{"formula": "amorphous SiO2 with 4.1 OH per nm²", "case": "reaction O-H* + Si2H6 → O-SiH2(SiH3)* + H2 (first ligand exchange), 1.45 nm² cell", "xc": "r2SCAN+rVV10", "remark": "one patch of a glass that a learned potential made", "E_HOMO (slab, vs. vacuum, after reaction, any gas product removed) [eV]": -7.52, "energy of the slab's lowest unoccupied state relative to the vacuum level after reaction and removal of any gas-phase product [eV]": -1.91, "net change over the step in the simulation cell's out-of-plane dipole (positive outwards, initial surface to final surface, any gas-phase product removed) [e Å]": 0.02}
{"formula": "initially bare monoclinic HfO2(-111), after adsorbing 3.1 HF per nm²", "case": "1.31 nm² cell", "xc": "HSE06//r2SCAN+rVV10", "remark": "a rebuilt layer, which a real surface needn't reach", "E_VBM − E_vac of the slab [eV]": -7.97, "LUMO energy of the slab with respect to the vacuum level [eV]": -2.37}
{"formula": "bare a-Al₂O₃", "case": "full inhibitor layer of aniline (bound by aniline → C6H6N* + H*), 1.11 nm² cell, 2.7 molecules per nm²", "xc": "r2SCAN+rVV10", "remark": "one patch of a glass that a learned potential made", "highest occupied state of the slab referenced to the vacuum level [eV]": -4.69, "lowest unoccupied level of the slab relative to vacuum [eV]": -1.76}
{"formula": "H-covered Si(111) at 1.3 H atoms/nm², starting from the clean (2×2) reconstruction with adatoms and rest atoms", "case": "1.53 nm² cell", "xc": "HSE06//r2SCAN+rVV10", "remark": "r2SCAN+rVV10 missed its lab check on level shifts", "E_VBM − E_vac of the slab [eV]": -4.71, "LUMO energy of the slab with respect to the vacuum level [eV]": -4.20}
{"formula": "β-Si₃N₄(0001) surface with 6.0 NH₂ groups and 6.0 NH groups per nm²", "case": "etch step (*N)2(*NH)Si(OH) + HCOOH(g) → (*N)(*NH)Si(OCHO)(OH) + *NH (HCOOH breaking the Si-N back bond (to *N)), 1.50 nm² cell", "xc": "r2SCAN+rVV10", "HOMO level of the slab before the etch step (E_vac = 0) [eV]": -4.49, "lowest unoccupied level of the slab relative to the vacuum level before reaction [eV]": -0.58, "change Δp in the outward component of the cell's electric dipole moment from the starting surface to the final state with products adsorbed [e Å]": -0.13}
{"formula": "bare 2×1-reconstructed diamond(100), dimers symmetric, following hydrogen adsorption to 23.7 × 10¹⁴ cm⁻²", "case": "1.01 nm² cell", "xc": "r2SCAN+rVV10", "remark": "a rebuilt layer, which a real surface needn't reach; r2SCAN+rVV10's magnetism here may be an artefact; this method missed its lab check on level shifts", "E_VBM − E_vac of the slab [eV]": -4.16, "LUMO energy of the slab with respect to the vacuum level [eV]": -0.49}
{"formula": "fluorinated (10-10) facet of wurtzite-phase ZnO carrying 11.9 F per square nanometre", "case": "1.34 nm² cell", "xc": "HSE06-D3(BJ)//r2SCAN+rVV10", "remark": "the surface is metastable, as it has a lower form", "E_VBM − E_vac of the slab [eV]": -8.88, "LUMO energy of the slab with respect to the vacuum level [eV]": -5.80}
{"formula": "HCl-dosed hydroxylated m-ZrO₂(-111), 4.5 bridging OH/nm² before dosing and 4.5 HCl/nm² adsorbed", "case": "1.33 nm² cell", "xc": "HSE06//r2SCAN+rVV10", "remark": "a rebuilt layer, which a real surface needn't reach", "E_VBM − E_vac of the slab [eV]": -8.30, "LUMO energy of the slab with respect to the vacuum level [eV]": -3.44}
{"formula": "amorphous TiO₂ with 4.1 OH per 100 Å² of surface", "case": "full inhibitor layer of trimethoxy(propyl)silane (bound by Si(nPr)(OMe)3 + H* → SiC5H13O2* + CH4O), 1.46 nm² cell, 2.0 molecules per nm²", "xc": "r2SCAN+rVV10", "remark": "one patch of a glass that a learned potential made; sensitive to the site", "highest occupied state of the slab referenced to the vacuum level [eV]": -6.54, "lowest unoccupied level of the slab relative to vacuum [eV]": -3.84}
{"formula": "Si0.5Ge0.5(100)-(2×1), with one H on each dimer atom", "case": "etch step (*Ge)(*GeH)(*Si)SiH + HF(g) → (*GeH)(*Si)SiHF + *GeH (HF breaking the Si-Ge back bond), at the Si that starts bonded to H at 1.49, Si at 2.36, Ge at 2.40 and Ge at 2.45 Å, whose 2.40 Å bond breaks, 1.22 nm² cell", "xc": "r2SCAN+rVV10", "remark": "its k-points omit Γ, so the gap may be too wide; one random arrangement of the alloy", "HOMO level of the slab before the etch step (E_vac = 0) [eV]": -5.06, "lowest unoccupied level of the slab relative to the vacuum level before reaction [eV]": -3.38}
{"formula": "H-capped germanium (100)-(2×1) surface, one H on each atom of the dimers", "case": "1.28 nm² cell", "xc": "r2SCAN+rVV10", "highest occupied state of the slab referenced to the vacuum level [eV]": -4.93, "lowest unoccupied level of the slab relative to vacuum [eV]": -3.54}